First-principles data

An Al atom (bonded to 3 Br) of gaseous aluminium tribromide (AlBr3) (isolated molecule) was studied in r2SCAN+rVV10, where its length of the Al–Br bond equals 2.22 angstrom.